Simulation summary

PET-OMAD, anharmonic (SCPH), static frequency at 300 K, on a structure that the potential relaxed and DFT didn't gives the tungsten nickel boride WNiB2 in Pnma, orthorhombic (temperature: 300) a static frequency of the lowest-lying zone-centre optic mode at 300 K by SCPH with a machine-learning interatomic potential of 93 cm⁻¹.

HSE06 with spin-orbit coupling predicts that α-HIO3 has a fraction of the CBM spin texture along a single axis (HSE06) of 85 %, a HSE06 spin splitting at the conduction band minimum of 115 meV, an E_g (HSE06+SOC) of 4.34 eV, a HSE06 spin splitting at the valence band maximum of 40 meV, a Rashba spin-orbit coupling parameter at the bottom of the conduction band in HSE06 of 0.69 eV Å and a HSE06-calculated overall uniaxial share of spin polarisation at the conduction band edge of 72 %.

r²SCAN predicts that LiAuAs2I8 in C2, monoclinic has a ρ of 4.98 g/cc, a ΔE vs. competing phases of 35 meV/atom and a cohesive energy per atom of 2.08 eV atom⁻¹.

r²SCAN+rVV10 predicts that the strontium platinum gallium germanide Sr2PtGaGe2 in Fmmm, orthorhombic has a magnetic moment per atom of 0.00 μ_B/atom.

r²SCAN predicts that the barium platinum phosphide BaPtP in P63/mmc, hexagonal has a ρ of 8.31 g/cc, a ΔE vs. competing phases of 75 meV/atom, a cohesive energy per atom of 4.88 eV atom⁻¹ and a D(E_F) of 0.64 per eV per atom.

self-consistent phonons (a learned potential corrected by r²SCAN, on DFT's structure as the potential relaxed it when warm) predicts that Sr2Y2P3H in R-3m, rhombohedral (temperature: 300) has a static frequency of the softest supercell mode at 300 K from SCPH with an r2SCAN-corrected MLIP of 25 cm⁻¹, a static-limit frequency of the lowest-lying mode that doubles the unit cell, from SCPH at 300 K with a machine-learned potential corrected to the r2SCAN level of 25 cm⁻¹, a static frequency of the lowest-lying zone-centre optic mode at 300 K by SCPH with an interatomic potential corrected to the r2SCAN level of 60 cm⁻¹, an anharmonicity measure σ at 300 K from SCPH with an r2SCAN-corrected potential of 0.21, a SCPH atomic volume at 300 K using an r2SCAN-corrected potential of 24.85 Å³/atom and a SCPH phonon free energy at 300 K using a machine-learned potential corrected to r2SCAN of -4.2 meV/atom.

phonons alone in PBEsol, at 300 K predicts that the Pt-Be compound Pt4Be3 in P4/mmm, tetragonal has an electron mean free path λ (300 K) of 30.5 nm.

r²SCAN+rVV10 predicts that Rb2HfCl6 in P-3m1 has a magnetic moment per atom of 0.00 μ_B/atom.

In experiments on GaPO4 (C2221), the density is 3.26 g/cm³ (orthorhombic (pseudotetragonal), metastable modification, X-ray density). r²SCAN+D4 gives GaPO4 in C2221 a ρ of 3.41 g/cc and a ΔE vs. competing phases of 13 meV/atom.

PBEsol predicts that the Mg-Cu-Al compound MgCuAl in F-43m, cubic has a ρ of 3.62 g/cc and a D(E_F) of 0.41 per eV per atom.

HSE06 gives HBO2 in R3, rhombohedral a calculated E_g (direct) of 8.66 eV.

PBEsol predicts that LuPt2Si in P63/mmc (wavelength: 633, thickness: 10) has a color coordinate b* of 11, a chroma of 13, a flat-surface solar absorptance of 45 %, a daylight transmittance at a film thickness of 10 nm of 44 %, a spectral bandwidth of optical hyperbolicity of 0.00 eV and a reflectance contrast between polarisations at 633 nm of 22 points.

As measured, SnO2 (tetragonal, P42/mnm) has a density of 6950 kg/m³ (293 K) and a cohesive energy of 1370 kJ/mol (atomization energy at 0 K). r²SCAN predicts that alpha-PbO2-type SnO2 in Pbcn has a ρ of 7.03 g/cc, a ΔE vs. competing phases of 17 meV/atom and a cohesive energy per atom of 4.83 eV atom⁻¹.

r²SCAN predicts that Sc3SiS2 in Immm, orthorhombic has a r2SCAN resistivity of a square wire of width 8 nm at 300 K of 27.8 μΩ-cm.

r²SCAN predicts that the barium palladium phosphide BaPd2P2 in P4/mmm, tetragonal has a flat-surface solar absorptance of 54 %, a −ε′/ε″ (532 nm) of 0.00, a reflectance at 532 nm of 31 %, a daylight transmittance at a film thickness of 10 nm of 52 %, a reflectance contrast between polarisations at 532 nm of 0 points and a second-highest principal plasma energy divided by the highest of 1.

r²SCAN+rVV10 predicts that Ga2CrS4 in C2/m has an average electron effective mass of 0.39 m0.